Relaxed structures from a DFT study of Au on Ge's site at the perfect screw dislocation in Ge (Fd-3m)

They can include metastable forms and reference structures, such as a clean host or a free molecule. Learned potentials proposed many of the starting structures, and made any amorphous part.

The defect in the dipole's cell (AuGe575, charge -1), relaxed in r2SCAN:
576
Lattice="21.2816 -19.7002 2.0054 20.7081 19.7002 -2.014 0 0 16.0607" pbc="T T T"
Ge 30.175 10.25 -0.994
Ge 27.838 9.484 -0.765
Ge 13.871 6.904 -0.665
Ge 13.876 9.362 -0.731
Ge 25.522 6.197 -0.557
Ge 16.194 10.204 -0.585
Ge 23.178 10.287 -0.561
Ge 25.489 13.592 -0.599
Ge 18.557 6.137 -0.49
Ge 20.871 6.982 -0.477
Ge 20.86 9.442 -0.52
Ge 16.19 12.664 -0.547
Ge 23.169 12.748 -0.508
Ge 18.505 13.507 -0.468
Ge 18.59 3.679 -0.345
Ge 18.48 15.966 -0.325
Ge 20.784 16.824 -0.305
Ge 14.192 -0.475 0.046
Ge 16.45 0.378 -0.038
Ge 40.791 0.398 0.024
Ge 20.715 19.28 -0.042
Ge 5.838 0.473 0.089
Ge 30.073 0.526 0.328
Ge 14.119 -2.939 0.37
Ge 5.716 2.923 0.374
Ge 36.063 3.612 0.417
Ge 27.986 -2.8 0.466
Ge 33.749 2.74 0.549
Ge 8.049 3.675 0.625
Ge 11.829 -6.296 0.749
Ge 11.84 -3.876 0.668
Ge 8.049 6.155 0.725
Ge 30.449 -6.993 0.852
Ge 31.353 6.962 0.892
Ge 10.364 9.427 0.995
Ge 31.361 9.425 0.96
Ge 9.476 -6.988 1.09
Ge 10.363 6.959 1.083
Ge 32.799 -6.292 1.164
Ge 28.997 6.275 1.221
Ge 12.703 10.193 1.235
Ge 28.987 3.855 1.302
Ge 26.679 10.291 1.295
Ge 32.675 -3.879 1.367
Ge 7.065 -2.774 1.444
Ge 12.755 2.8 1.399
Ge 15.054 6.106 1.393
Ge 17.366 9.401 1.442
Ge 24.352 9.473 1.429
Ge 26.676 12.76 1.355
Ge 15.019 13.483 1.449
Ge 15.074 3.644 1.545
Ge 22.044 6.168 1.539
Ge 17.375 6.942 1.491
Ge 24.359 7.013 1.463
Ge 19.682 10.244 1.487
Ge 19.671 12.703 1.534
Ge 21.984 13.548 1.525
Ge 4.75 -3.64 1.57
Ge 35 -2.986 1.636
Ge 26.706 2.921 1.589
Ge 10.755 -0.566 1.672
Ge 19.764 2.856 1.699
Ge 22.07 3.708 1.677
Ge 21.95 16.005 1.672
Ge 26.634 0.46 1.91
Ge 17.543 -0.455 2.032
Ge 34.915 -0.533 1.95
Ge 24.378 -0.397 1.984
Ge 37.25 0.344 2.023
Ge 2.29 0.442 1.995
Ge 12.972 0.371 1.96
Ge 19.844 0.401 1.978
Ge 6.974 -0.339 2.118
Ge 20.033 -16.845 2.287
Ge 22.341 -15.985 2.303
Ge 22.24 -3.697 2.29
Ge 17.598 -2.913 2.271
Ge 24.546 -2.844 2.326
Ge 22.323 -13.525 2.434
Ge 19.959 -7.003 2.431
Ge 22.273 -6.156 2.436
Ge 15.29 -3.757 2.38
Ge 37.237 2.801 2.375
Ge 4.548 3.75 2.386
Ge 17.654 -12.771 2.481
Ge 24.639 -12.677 2.506
Ge 17.65 -10.309 2.529
Ge 24.645 -10.213 2.535
Ge 19.968 -9.463 2.48
Ge 15.304 -6.215 2.521
Ge 29.351 -3.509 2.475
Ge 15.334 -13.617 2.579
Ge 26.982 -6.889 2.589
Ge 10.627 -2.892 2.614
Ge 12.987 -9.501 2.741
Ge 26.962 -9.354 2.667
Ge 12.991 -7.049 2.743
Ge 32.543 3.627 2.689
Ge 29.305 -6.01 2.751
Ge 9.202 3.009 2.758
Ge 32.548 6.098 2.82
Ge 9.104 0.599 3.046
Ge 30.123 0.586 2.989
Ge 30.178 10.262 3.025
Ge 33.986 -7.056 3.227
Ge 8.301 -6.13 3.169
Ge 30.187 3.002 3.227
Ge 11.552 6.119 3.161
Ge 8.317 -3.654 3.287
Ge 11.554 3.647 3.309
Ge 27.849 7.016 3.296
Ge 13.869 9.397 3.293
Ge 27.847 9.477 3.28
Au 31.624 -2.895 3.366
Ge 13.877 6.932 3.359
Ge 16.194 10.215 3.433
Ge 25.485 13.58 3.402
Ge 18.55 6.129 3.523
Ge 25.526 6.201 3.467
Ge 20.866 6.976 3.535
Ge 20.857 9.436 3.492
Ge 23.174 10.279 3.452
Ge 16.186 12.674 3.47
Ge 23.166 12.739 3.503
Ge 36.282 -3.756 3.606
Ge 3.545 -2.835 3.639
Ge 16.266 2.816 3.612
Ge 25.545 3.744 3.594
Ge 18.5 13.516 3.552
Ge 38.591 -2.913 3.701
Ge 23.241 2.891 3.707
Ge 18.579 3.669 3.666
Ge 18.47 15.977 3.696
Ge 20.775 16.827 3.717
Ge 27.97 -0.34 3.853
Ge 38.526 -0.455 3.959
Ge 3.379 -0.39 3.991
Ge 21.011 -0.422 4.016
Ge 16.311 0.369 3.983
Ge 23.296 0.436 3.985
Ge 40.83 0.402 4.003
Ge 20.692 19.282 4
Ge 13.991 -0.49 4.095
Ge 33.852 0.3 4.088
Ge 5.637 0.463 4.069
Ge 23.525 -16.803 4.28
Ge 18.847 -16.041 4.33
Ge 18.769 -3.734 4.295
Ge 21.075 -2.878 4.267
Ge 18.794 -6.192 4.433
Ge 25.78 -3.631 4.389
Ge 14.114 -2.939 4.384
Ge 28.123 -2.789 4.434
Ge 5.715 2.929 4.389
Ge 36.046 3.623 4.446
Ge 18.828 -13.577 4.467
Ge 25.817 -13.489 4.515
Ge 21.147 -12.725 4.452
Ge 21.145 -10.262 4.489
Ge 23.465 -9.414 4.526
Ge 16.479 -7.032 4.516
Ge 23.465 -6.951 4.466
Ge 31.629 -0.651 4.513
Ge 14.165 -12.793 4.634
Ge 16.481 -9.492 4.553
Ge 25.786 -6.097 4.553
Ge 11.781 -3.689 4.644
Ge 33.726 2.756 4.603
Ge 28.139 -12.662 4.684
Ge 14.167 -10.336 4.698
Ge 28.148 -10.198 4.69
Ge 7.995 3.87 4.678
Ge 30.485 -6.902 4.831
Ge 11.784 -6.169 4.75
Ge 8.007 6.293 4.751
Ge 30.475 -9.383 4.932
Ge 31.36 6.946 4.895
Ge 31.359 9.413 4.969
Ge 10.368 9.46 4.997
Ge 9.469 -6.97 5.115
Ge 10.36 6.992 5.082
Ge 32.837 -6.171 5.181
Ge 32.985 -3.72 5.276
Ge 29.044 6.147 5.257
Ge 12.696 10.245 5.259
Ge 26.661 10.315 5.306
Ge 7.074 -2.814 5.424
Ge 12.765 2.76 5.446
Ge 29.049 3.669 5.365
Ge 15.054 6.089 5.405
Ge 24.346 9.472 5.445
Ge 26.659 12.771 5.373
Ge 17.373 6.935 5.506
Ge 24.351 7.012 5.478
Ge 17.366 9.398 5.455
Ge 19.685 10.242 5.501
Ge 19.677 12.703 5.547
Ge 15.024 13.49 5.476
Ge 21.992 13.551 5.538
Ge 4.756 -3.659 5.571
Ge 26.715 2.919 5.607
Ge 15.083 3.621 5.564
Ge 22.037 6.17 5.552
Ge 35.234 -2.916 5.68
Ge 9.072 0.555 5.687
Ge 19.757 2.857 5.709
Ge 22.063 3.712 5.686
Ge 21.961 16.012 5.684
Ge 26.845 0.47 5.886
Ge 17.539 -0.461 5.994
Ge 35.192 -0.455 5.964
Ge 6.857 -0.384 5.982
Ge 24.525 -0.388 5.998
Ge 19.821 0.401 5.963
Ge 37.445 0.393 6.032
Ge 12.853 0.325 6.124
Ge 2.286 0.438 6.063
Ge 20.046 -16.843 6.293
Ge 22.353 -15.992 6.311
Ge 22.263 -3.687 6.305
Ge 17.59 -2.915 6.275
Ge 24.581 -2.837 6.343
Ge 22.332 -13.531 6.445
Ge 19.968 -6.995 6.449
Ge 15.285 -3.763 6.397
Ge 37.283 2.832 6.377
Ge 4.542 3.745 6.399
Ge 17.653 -12.764 6.5
Ge 24.648 -12.683 6.52
Ge 17.652 -10.301 6.545
Ge 24.645 -10.223 6.548
Ge 19.972 -9.456 6.498
Ge 15.303 -6.22 6.527
Ge 22.286 -6.147 6.451
Ge 15.333 -13.61 6.605
Ge 26.97 -6.931 6.602
Ge 29.32 -3.629 6.608
Ge 9.202 2.881 6.623
Ge 12.981 -9.499 6.724
Ge 26.971 -9.399 6.676
Ge 12.981 -7.039 6.706
Ge 32.506 3.627 6.733
Ge 29.296 -6.1 6.786
Ge 10.626 -3.02 6.777
Ge 32.525 6.104 6.844
Ge 30.174 10.25 7.034
Ge 10.724 -0.61 7.06
Ge 31.73 -0.561 7.072
Ge 8.28 -6.126 7.193
Ge 31.679 -2.991 7.203
Ge 11.53 6.12 7.161
Ge 33.972 -6.986 7.26
Ge 8.275 -3.656 7.335
Ge 11.513 3.644 7.287
Ge 27.837 7.03 7.261
Ge 13.871 9.375 7.285
Ge 27.839 9.48 7.264
Ge 30.196 2.873 7.406
Ge 13.868 6.913 7.357
Ge 16.193 10.206 7.447
Ge 25.489 13.591 7.43
Ge 18.558 6.136 7.54
Ge 25.524 6.194 7.474
Ge 20.861 9.442 7.51
Ge 23.178 10.287 7.469
Ge 16.191 12.665 7.486
Ge 23.169 12.749 7.523
Ge 3.566 -2.839 7.645
Ge 16.285 2.819 7.635
Ge 25.54 3.736 7.61
Ge 20.872 6.982 7.553
Ge 18.506 13.509 7.566
Ge 36.342 -3.758 7.669
Ge 23.232 2.891 7.711
Ge 18.589 3.678 7.683
Ge 18.502 15.968 7.726
Ge 20.799 16.824 7.739
Ge 38.625 -2.904 7.758
Ge 33.877 0.334 7.944
Ge 23.285 0.433 7.947
Ge 38.533 -0.45 8.026
Ge 3.518 -0.391 8.014
Ge 20.984 -0.423 8.001
Ge 27.859 -0.383 8.028
Ge 16.45 0.374 7.989
Ge 40.814 0.409 8.048
Ge 20.718 19.28 7.99
Ge 14.191 -0.476 8.074
Ge 5.837 0.473 8.118
Ge 23.516 -16.803 8.306
Ge 18.877 -16.013 8.338
Ge 18.762 -3.728 8.304
Ge 21.07 -2.878 8.273
Ge 18.786 -6.188 8.445
Ge 25.772 -3.657 8.411
Ge 14.114 -2.94 8.398
Ge 30.06 0.566 8.402
Ge 5.715 2.923 8.403
Ge 36.077 3.632 8.448
Ge 18.847 -13.558 8.478
Ge 25.815 -13.496 8.54
Ge 21.16 -12.715 8.461
Ge 21.152 -10.258 8.502
Ge 23.469 -9.414 8.539
Ge 16.47 -7.032 8.531
Ge 23.463 -6.955 8.484
Ge 28.1 -2.816 8.53
Ge 16.475 -9.492 8.569
Ge 25.784 -6.118 8.569
Ge 33.765 2.767 8.585
Ge 14.148 -12.781 8.654
Ge 14.148 -10.311 8.71
Ge 28.134 -10.201 8.739
Ge 11.836 -3.877 8.696
Ge 8.048 3.674 8.654
Ge 28.128 -12.656 8.752
Ge 11.828 -6.297 8.778
Ge 8.048 6.154 8.753
Ge 30.472 -6.954 8.871
Ge 31.351 6.967 8.921
Ge 30.47 -9.422 8.961
Ge 10.363 9.425 9.022
Ge 31.36 9.429 8.99
Ge 9.474 -6.988 9.118
Ge 10.363 6.957 9.109
Ge 32.789 -6.155 9.24
Ge 28.986 3.863 9.345
Ge 28.996 6.282 9.259
Ge 12.702 10.191 9.253
Ge 26.679 10.291 9.324
Ge 32.785 -3.678 9.357
Ge 12.752 2.8 9.425
Ge 15.055 6.099 9.411
Ge 26.677 12.759 9.385
Ge 7.062 -2.775 9.474
Ge 17.373 6.939 9.519
Ge 24.359 7.013 9.49
Ge 17.366 9.398 9.471
Ge 24.352 9.473 9.458
Ge 19.683 10.242 9.517
Ge 15.016 13.48 9.481
Ge 4.747 -3.641 9.601
Ge 35.117 -2.936 9.649
Ge 26.708 2.92 9.623
Ge 15.074 3.64 9.568
Ge 22.044 6.167 9.568
Ge 19.672 12.701 9.566
Ge 21.985 13.547 9.557
Ge 10.753 -0.568 9.702
Ge 19.763 2.856 9.727
Ge 22.069 3.707 9.704
Ge 21.955 16.004 9.715
Ge 26.632 0.454 9.94
Ge 35.002 -0.487 9.96
Ge 24.374 -0.397 10.017
Ge 2.291 0.44 10.027
Ge 12.971 0.37 9.988
Ge 19.842 0.401 10.003
Ge 37.315 0.375 10.048
Ge 17.542 -0.456 10.059
Ge 6.97 -0.341 10.149
Ge 20.043 -16.836 10.314
Ge 22.348 -15.981 10.332
Ge 22.244 -3.698 10.315
Ge 17.593 -2.914 10.296
Ge 24.552 -2.844 10.349
Ge 15.287 -3.757 10.406
Ge 37.259 2.825 10.402
Ge 4.545 3.742 10.418
Ge 22.325 -13.523 10.463
Ge 17.661 -12.762 10.511
Ge 24.64 -12.681 10.536
Ge 19.971 -9.459 10.509
Ge 19.961 -7 10.461
Ge 15.303 -6.215 10.55
Ge 22.275 -6.155 10.464
Ge 15.341 -13.603 10.609
Ge 17.653 -10.302 10.559
Ge 24.64 -10.22 10.565
Ge 26.962 -6.915 10.63
Ge 10.626 -2.893 10.643
Ge 26.957 -9.374 10.701
Ge 29.316 -3.643 10.685
Ge 32.547 3.642 10.717
Ge 12.987 -9.5 10.77
Ge 12.99 -7.048 10.772
Ge 29.301 -6.118 10.818
Ge 9.2 3.006 10.788
Ge 32.545 6.11 10.85
Ge 30.081 0.603 11.014
Ge 9.101 0.596 11.077
Ge 30.177 10.264 11.056
Ge 33.986 -7.056 11.244
Ge 8.301 -6.13 11.198
Ge 11.55 6.112 11.189
Ge 8.317 -3.655 11.316
Ge 30.192 3.013 11.274
Ge 11.552 3.642 11.336
Ge 27.845 7.022 11.33
Ge 13.875 9.371 11.304
Ge 27.845 9.481 11.312
Ge 31.624 -2.892 11.387
Ge 13.88 6.914 11.377
Ge 25.486 13.579 11.433
Ge 25.523 6.203 11.496
Ge 20.857 9.434 11.522
Ge 16.192 10.209 11.462
Ge 23.175 10.278 11.481
Ge 16.186 12.669 11.5
Ge 23.168 12.738 11.534
Ge 36.281 -3.762 11.65
Ge 16.264 2.817 11.64
Ge 25.54 3.746 11.621
Ge 18.548 6.128 11.552
Ge 20.865 6.975 11.564
Ge 18.498 13.513 11.582
Ge 38.589 -2.914 11.747
Ge 3.548 -2.837 11.676
Ge 23.236 2.894 11.735
Ge 18.577 3.668 11.694
Ge 18.455 15.973 11.741
Ge 20.765 16.824 11.757
Ge 27.95 -0.34 11.904
Ge 38.539 -0.456 11.996
Ge 3.376 -0.393 12.026
Ge 21.002 -0.421 12.043
Ge 16.309 0.37 12.011
Ge 23.284 0.439 12.012
Ge 40.838 0.4 12.039
Ge 20.686 19.278 12.041
Ge 13.99 -0.49 12.124
Ge 33.956 0.362 12.085
Ge 5.634 0.459 12.102
Ge 23.523 -16.806 12.311
Ge 18.76 -3.733 12.318
Ge 21.062 -2.878 12.285
Ge 18.864 -16.027 12.359
Ge 25.741 -3.639 12.426
Ge 14.114 -2.939 12.413
Ge 31.738 -0.581 12.371
Ge 5.711 2.922 12.422
Ge 18.836 -13.567 12.497
Ge 25.81 -13.501 12.546
Ge 21.153 -12.72 12.482
Ge 21.145 -10.259 12.52
Ge 16.478 -7.031 12.545
Ge 23.456 -6.954 12.499
Ge 18.792 -6.191 12.461
Ge 28.059 -2.781 12.534
Ge 36.066 3.64 12.475
Ge 16.482 -9.49 12.583
Ge 23.463 -9.416 12.557
Ge 25.775 -6.107 12.59
Ge 33.747 2.794 12.627
Ge 14.167 -12.788 12.666
Ge 28.13 -12.685 12.716
Ge 14.167 -10.333 12.728
Ge 28.131 -10.228 12.726
Ge 11.781 -3.689 12.673
Ge 7.991 3.859 12.711
Ge 11.784 -6.169 12.78
Ge 8.001 6.278 12.785
Ge 30.465 -6.984 12.899
Ge 31.357 6.949 12.928
Ge 30.46 -9.445 12.978
Ge 10.364 9.424 13.041
Ge 31.358 9.416 13
Ge 9.469 -6.969 13.145
Ge 10.356 6.966 13.118
Ge 32.824 -6.307 13.234
Ge 32.818 -3.888 13.338
Ge 29.04 6.153 13.29
Ge 12.707 10.169 13.282
Ge 26.66 10.318 13.338
Ge 29.045 3.675 13.402
Ge 15.053 6.088 13.435
Ge 26.66 12.773 13.404
Ge 7.079 -2.816 13.456
Ge 12.765 2.76 13.476
Ge 17.373 6.933 13.536
Ge 24.349 7.013 13.508
Ge 17.366 9.395 13.485
Ge 24.345 9.473 13.475
Ge 19.685 10.24 13.53
Ge 15.013 13.475 13.502
Ge 4.762 -3.66 13.604
Ge 26.707 2.929 13.635
Ge 15.083 3.621 13.594
Ge 22.035 6.171 13.582
Ge 19.677 12.701 13.576
Ge 21.993 13.55 13.567
Ge 35.097 -2.952 13.658
Ge 9.073 0.552 13.719
Ge 19.754 2.857 13.739
Ge 22.059 3.713 13.717
Ge 21.963 16.01 13.714
Ge 26.818 0.484 13.924
Ge 17.535 -0.458 14.024
Ge 35.172 -0.488 13.998
Ge 6.858 -0.387 14.014
Ge 24.502 -0.385 14.027
Ge 19.817 0.402 13.993
Ge 2.281 0.434 14.099
Ge 37.431 0.367 14.064
Ge 12.855 0.325 14.154
Ge 20.046 -16.845 14.326
Ge 22.352 -15.995 14.343
Ge 22.227 -3.69 14.326
Ge 17.589 -2.913 14.304
Ge 15.285 -3.762 14.427
Ge 24.528 -2.835 14.362
Ge 37.273 2.813 14.409
Ge 4.537 3.737 14.432
Ge 22.329 -13.535 14.477
Ge 17.659 -12.758 14.531
Ge 19.971 -9.455 14.529
Ge 19.961 -6.997 14.48
Ge 22.275 -6.149 14.482
Ge 15.34 -13.599 14.636
Ge 24.643 -12.692 14.551
Ge 17.653 -10.298 14.577
Ge 24.635 -10.233 14.58
Ge 26.95 -6.951 14.637
Ge 15.303 -6.22 14.558
Ge 26.959 -9.417 14.71
Ge 12.981 -7.038 14.737
Ge 29.256 -3.658 14.667
Ge 9.203 2.877 14.657
Ge 12.981 -9.499 14.755
Ge 29.273 -6.134 14.83
Ge 10.63 -3.021 14.808
Ge 32.506 3.627 14.762
Ge 32.524 6.104 14.873
Ge 31.717 -0.661 15.021
Ge 10.726 -0.612 15.091
Ge 8.281 -6.127 15.225
Ge 11.531 6.113 15.199
Ge 33.998 -7.092 15.277
Ge 31.613 -3.084 15.284
Ge 11.514 3.639 15.322
Ge 27.834 7.035 15.292
Ge 8.28 -3.657 15.367
Ge 30.197 2.853 15.427
Ge 25.535 3.741 15.642
Ge 36.233 -3.77 15.68
Ge 3.568 -2.84 15.675
Ge 16.284 2.824 15.67
Ge 23.228 2.893 15.742
Ge 38.551 -2.919 15.779
Ge 3.52 -0.391 16.046
Ge 20.978 -0.422 16.033
Ge 27.839 -0.371 16.043
Ge 33.835 0.295 15.957
Ge 23.276 0.436 15.982
Ge 38.502 -0.466 16.069
Ge 23.511 -16.808 16.339
Ge 18.758 -3.727 16.336
Ge 21.063 -2.877 16.307
Ge 18.869 -16.026 16.37
Ge 25.698 -3.662 16.414
Ge 18.841 -13.568 16.509
Ge 21.154 -12.723 16.493
Ge 21.146 -10.264 16.534
Ge 23.451 -6.961 16.514
Ge 18.784 -6.188 16.477
Ge 25.807 -13.505 16.572
Ge 16.475 -9.493 16.6
Ge 23.462 -9.419 16.571
Ge 16.469 -7.033 16.563
Ge 25.767 -6.12 16.598
Ge 14.148 -12.781 16.685
Ge 14.148 -10.312 16.742
Ge 28.119 -12.671 16.784
Ge 28.121 -10.22 16.772
Ge 30.453 -9.451 16.995
